DFT-r2SCAN run on monoclinic Co2Pd2Si3Ge in Pm finished: density of electronic states g(E) within roughly 0.4 eV on either side of the Fermi level = 0.340 states/eV per atom
RPBE run on tetragonal CoNiAg2Cu4 in P4/mmm, (1,1) superlattice (remark: not the ground state) finished: density of electronic states g(E) within roughly 0.4 eV on either side of the Fermi level = 0.779 states/eV per atom, spin polarization ratio near the Fermi energy = -53.89 %, highest spin moment of any atom = 1.568 μ_B
MS2 run on orthorhombic TaWMo2As4 in Pmm2 finished: density of electronic states g(E) within roughly 0.4 eV on either side of the Fermi level = 0.489 states/eV per atom
DFT-PBE run on FeNiSeTe in P3m1, 1 + 1 superlattice finished: density of electronic states g(E) within roughly 0.4 eV on either side of the Fermi level = 1.113 states/eV per atom, spin polarization ratio near the Fermi energy = -42.29 %, highest spin moment of any atom = 2.358 μ_B
DFT-PBE run on rhombohedral PbSiGe2 in R3m finished: density of electronic states g(E) within roughly 0.4 eV on either side of the Fermi level = 0.164 states/eV per atom
DFT-PBEsol run on tetragonal Zr2Ta2C2PN in P4/mmm, (2,2) superlattice finished: density of electronic states g(E) within roughly 0.4 eV on either side of the Fermi level = 0.344 states/eV per atom
AM05 run on orthorhombic ZrTiGe2 in Pmn2_1 finished: density of electronic states g(E) within roughly 0.4 eV on either side of the Fermi level = 0.406 states/eV per atom
revPBE+D3(BJ) run on triclinic Al2Ga2N2PAs in P1, (2,2) superlattice finished: density of electronic states g(E) within roughly 0.4 eV on either side of the Fermi level = 0.107 states/eV per atom
DFT-r2SCAN run on orthorhombic Ag2PdSn in Pmn2_1 finished: density of electronic states g(E) within roughly 0.4 eV on either side of the Fermi level = 0.328 states/eV per atom
DFT-PBEsol run on CoCuAl in P3m1 finished: density of electronic states g(E) within roughly 0.4 eV on either side of the Fermi level = 0.852 states/eV per atom, spin polarization ratio near the Fermi energy = -42.97 %, highest spin moment of any atom = 1.107 μ_B
DFT (LDA) run on orthorhombic Ti2Cr2CN3 in Cmmm, (1,1) superlattice finished: density of electronic states g(E) within roughly 0.4 eV on either side of the Fermi level = 0.642 states/eV per atom, spin polarization ratio near the Fermi energy = 19.53 %, highest spin moment of any atom = 1.207 μ_B
rSCAN run on monoclinic PdPtSi2 in P2_1/m, (1,1) superlattice (remark: doubtful: the average over energy may be far from the value at the Fermi level itself, and can even change the other way) finished: density of electronic states g(E) within roughly 0.4 eV on either side of the Fermi level = 0.230 states/eV per atom
PBE+D3(BJ) run on trigonal NbMoSe2S2 in P3m1, (2,2) superlattice (remark: doubtful) finished: density of electronic states g(E) within roughly 0.4 eV on either side of the Fermi level = 0.383 states/eV per atom
DFT (LDA) run on NaCl-type AlAs finished: density of electronic states g(E) within roughly 0.4 eV on either side of the Fermi level = 0.364 states/eV per atom
RPBE run on hexagonal Mn2CoNiSi2 in P-6m2, (1,1) superlattice finished: density of electronic states g(E) within roughly 0.4 eV on either side of the Fermi level = 0.717 states/eV per atom, spin polarization ratio near the Fermi energy = -17.46 %, highest spin moment of any atom = 2.092 μ_B
DFT-PBEsol run on rhombohedral Pt3Pb2TeS in R3m finished: density of electronic states g(E) within roughly 0.4 eV on either side of the Fermi level = 0.342 states/eV per atom
PW91 run on orthorhombic TaW2 in Fmmm finished: density of electronic states g(E) within roughly 0.4 eV on either side of the Fermi level = 0.478 states/eV per atom
DFT-PBEsol run on orthorhombic TaWMo in Fmm2 finished: density of electronic states g(E) within roughly 0.4 eV on either side of the Fermi level = 0.497 states/eV per atom
DFT-PBEsol run on orthorhombic HfZr3N4 in Cmmm finished: density of electronic states g(E) within roughly 0.4 eV on either side of the Fermi level = 0.322 states/eV per atom
DFT-PBE run on Nb2CN in Pmm2 finished: density of electronic states g(E) within roughly 0.4 eV on either side of the Fermi level = 0.526 states/eV per atom
DFT-r2SCAN run on ZrTiN2 in P-6m2, 1 + 1 superlattice finished: density of electronic states g(E) within roughly 0.4 eV on either side of the Fermi level = 0.296 states/eV per atom
RPBE run on Cu2MnSnSe2S2 in Fmm2, 1 + 1 superlattice finished: density of electronic states g(E) within roughly 0.4 eV on either side of the Fermi level = 0.189 states/eV per atom, spin polarization ratio near the Fermi energy = 11.60 %, highest spin moment of any atom = 4.051 μ_B
rVV10 run on tetragonal TiGaAl2Sb2As2 in P-4m2, (2,2) superlattice (remark: doubtful) finished: density of electronic states g(E) within roughly 0.4 eV on either side of the Fermi level = 0.416 states/eV per atom, spin polarization ratio near the Fermi energy = 72.85 %
revPBE+D3(BJ) run on monoclinic Ga4N2PAs in Pm finished: density of electronic states g(E) within roughly 0.4 eV on either side of the Fermi level = 0.102 states/eV per atom
DFT-PBE run on hexagonal NbSiC2 in P6_3mc finished: density of electronic states g(E) within roughly 0.4 eV on either side of the Fermi level = 0.400 states/eV per atom
DFT-PBE run on tetragonal SnPb in P4/nmm, (2,2) superlattice (remark: doubtful: the k-mesh, or the interpolation on it, may be too coarse) finished: density of electronic states g(E) within roughly 0.4 eV on either side of the Fermi level = 0.498 states/eV per atom
DFT (LDA) run on trigonal TiSeS in P3m1, (3,3) superlattice (remark: doubtful) finished: density of electronic states g(E) within roughly 0.4 eV on either side of the Fermi level = 0.297 states/eV per atom
WC run on rhombohedral Bi2FeRuO6 in R3, (1,1) superlattice (remark: doubtful: the average over energy may be far from the value at the Fermi level itself, and can even change the other way) finished: density of electronic states g(E) within roughly 0.4 eV on either side of the Fermi level = 0.653 states/eV per atom
DFT-PBEsol run on orthorhombic AlW2 in Fmmm finished: density of electronic states g(E) within roughly 0.4 eV on either side of the Fermi level = 0.508 states/eV per atom
LAK run on NiVPt in P4/nmm, 1 + 1 superlattice finished: density of electronic states g(E) within roughly 0.4 eV on either side of the Fermi level = 0.646 states/eV per atom, spin polarization ratio near the Fermi energy = 58.81 %, highest spin moment of any atom = 0.833 μ_B
DFT-PBEsol run on orthorhombic Ni4PtGeSi2 in Pmm2, (1,1) superlattice (remark: doubtful: the average over energy may be far from the value at the Fermi level itself, and can even change the other way) finished: density of electronic states g(E) within roughly 0.4 eV on either side of the Fermi level = 0.603 states/eV per atom
DFT-PBEsol run on orthorhombic Ta2Ti2Si3Ge in Pmmm, (1,1) superlattice finished: density of electronic states g(E) within roughly 0.4 eV on either side of the Fermi level = 0.508 states/eV per atom